DFT results

Q: What does SCAN+rVV10 give for CdZn2S2Se in Imm2?
A: The volume per atom is 22 Å³ per atom.

Task: estimate the HSEsol result for PrAuSn in P6_3mc (on the lattice of PrAuGe).
Answer: net magnetic moment μ 0.7 μ_B/atom

Q: What does HSE give for ordered AuInTe0.5Se1.5 in C2 (remark: without LO-TO splitting)?
A: The highest-frequency Γ mode without LO–TO splitting is 210 cm⁻¹.

Task: estimate the r²SCAN result for ordered Si0.5Ge0.5 in P-3m1 (-0.75% biaxial strain in the (0001) plane).
Answer: strain energy 1.738 meV atom⁻¹ and average of the two in-plane principal stresses (tension taken as positive) -1.650 GPa

Q: What does r²SCAN give for Ba2SrCu3O6 in C2/m?
A: The heat of formation is -1.8 eV atom⁻¹.

Q: What does r²SCAN give for Ti2CoGe in F-43m?
A: The ν_VRH is 0.316, the polycrystalline longitudinal sound velocity is 5.962 km s⁻¹, the speed of sound (shear waves, polycrystal) is 3.091 km s⁻¹ and the elastic Debye temperature θ_D is 427.7 K.

Q: What does r²SCAN give for Zn4SO3 in P-43m?
A: The isotropic average of the lattice thermal conductivity tensor at room temperature in the absence of isotopic disorder is 21.67 W m⁻¹ K⁻¹.

Q: What does r²SCAN+SOC give for InFeB2O6 in R-3 (remark: not the ground state)?
A: The net magnetic moment μ is 0.5 μ_B/atom.